Formula; System; Functional; Remark; Result
gaseous SnH2(NMe2)2; name: bis(dimethylamido)dihydridotin; binary-encounter-Bethe (BEB) theory on G0W0 levels//ωB97X-D3(BJ); not checked against measurements; electron energy at the peak of the ionization cross section 70 eV
dissociation CH3CH2OH* → CH3CH2O* + H* on the Mo(110) surface precovered with 1.1 toluene molecules per nm²; A = 1.75 nm²; harmonic transition-state theory on rev-vdW-DF2; this method missed its lab check on clean surfaces' barriers; "log10 of the forward rate constant in s⁻¹ (200 °C) 12.3; log10 of the forward rate constant in s⁻¹ (300 °C) 12.4; log10 of the forward rate constant in s⁻¹ (400 °C) 12.5; log10 of the backward rate constant in s⁻¹ (300 °C, per site at unit coverages) -2.3"
SiH3I* → SiH3* + I* on the Ni/Si-terminated NiSi(010) surface (lattice parameters b < a < c); -; RPBE//rev-vdW-DF2; "not checked against measurements; a pose with a barely broken bond is lower"; reaction energy (each species adsorbed separately) -0.62 eV
cubic (zinc blende) Al0.75Sc0.25N with 8.33% cation substitution by Be and 8.33% anion substitution by O; zero pressure, one Al32Sc12Be4N44O4 SQS; r²SCAN+rVV10; -; "effective coordination number of Al 4.0; mean bond length of Al 1.900 Å; effective coordination number of Sc 4.0; mean bond length of Sc 2.054 Å; effective coordination number of Be 3.1; mean bond length of Be 1.731 Å"
SiO2 on Si0.75Ge0.25(110) strained to the silicon lattice; Si dangling bond (backed by three Si, a centre of the Pb family) near the interface, 0.7 Å into the Si0.75Ge0.25 from interface 2, total charge 0, reaction: Si-H + HF → Si-F + H2; r²SCAN+rVV10 + transition-state theory with a kT/h prefactor; "one path at one site in one model; an end point may not be fully relaxed; the products have a lower arrangement; not checked against measurements"; "log10 of the zero-point-corrected reverse rate per second (at 125 °C) -1.6; log10 of the zero-point-corrected reverse rate per second (at 400 °C) 4.5"
substitutional Zr–V_Ru pair diffusion along the Σ3 (111)[1-10] symmetric tilt grain boundary in CsCl-type RuAl; -; RPBE; "not checked against measurements; the defect's lowest form includes an antisite, and might come apart"; "migration barrier (along [1-10]) 2.84 eV; migration barrier (along [11-2]) 2.84 eV; migration barrier in the easiest direction minus the bulk's 0.51 eV; migration barrier in the easiest direction minus the bulk's, plus the segregation energy -0.78 eV"
Mo vacancy near the amorphous HfO2/monolayer MoS2 interface; depth 3.0 Å in the MoS2 monolayer from interface 1, 6 S neighbours; HSE06+D3(BJ); "one site in one model; a metastable level; the carrier is trapped on other atoms nearby; not converged with the cell's size; this method missed its lab check"; "vertical level above valence band of monolayer MoS2 (charge -1 to -2) 1.68 eV; relaxation energy after the vertical transition (charge -1 to -2) 0.21 eV; vertical level above valence band of monolayer MoS2 (charge -2 to -1) 1.24 eV; relaxation energy after the vertical transition (charge -2 to -1) 0.23 eV; mass-weighted displacement ΔQ between the charge states (-1/-2) 2.1 amu^½ Å"
fluorinated monoclinic HfO2(-111) surface (18.3 F/nm²); "surface Hf atom (bonded to 3 O and 4 F, and to N of the adsorbate; 1.8 Å below the adsorbate-free surface's top heavy atom) beside intact adsorbed NMe3, at a coverage of 0.76/nm²"; r²SCAN ΔSCF on r²SCAN+rVV10 geometries; "its lab check passed, but had no case like this; the surface is metastable, as it has a lower form; its calibration, in a metal, may not carry over; a bond of the surface opens; less sure for a transition metal in a compound"; core-level Hf 4f7/2 binding energy (from the vacuum level of the adsorbate-free surface, calibrated to one measured line) 24.87 eV